Calculated properties

Calculations on the decomposition of the RhO adsorbate to Rh and O adatoms on rhodium (100) with rev-vdW-DF2 yield a breaking Rh-O bond distance at the TS of 2.47 Å, an abs(ν_imag) at the TS, rigid slab of 170 cm^-1, a q_ads(TS), net Bader charge of -0.69 e and a zero-point energy contribution to the forward activation barrier of -0.03 eV.